{"compound": "Rb2BiSbF8", "space_group": "P2_1, no. 4", "method": "a switching path (energies and Berry phases in r2SCAN)", "intrinsic coercive field [MV/cm]": 19.7}
{"compound": "AlVO4", "space_group": "Cmm2, no. 35", "method": "a switching path (energies and Berry phases in r2SCAN+U)", "intrinsic coercive field [MV/cm]": 17.3}
{"compound": "Li2MnF4", "space_group": "Pmmn, no. 59", "method": "a symmetry test for polarity (on r2SCAN+U's structure)", "intrinsic coercive field [MV/cm]": 0}
{"compound": "MnF2", "space_group": "Pca2_1, no. 29", "method": "a switching path (energies and Berry phases in r2SCAN+U)", "intrinsic coercive field [MV/cm]": 7.6}
{"compound": "Bi2MnTiO6", "space_group": "P2_1, no. 4", "method": "a switching path (energies and Berry phases in r2SCAN)", "intrinsic coercive field [MV/cm]": 38.6}
{"compound": "LiNbO3-type MgTiO3", "space_group": "R3c, no. 161", "method": "a switching path (energies and Berry phases in r2SCAN+U)", "intrinsic coercive field [MV/cm]": 23.8}
{"compound": "CIPS (CuInP2S6)", "method": "a switching path (energies and Berry phases in r2SCAN+rVV10)", "intrinsic coercive field [MV/cm]": 120.0}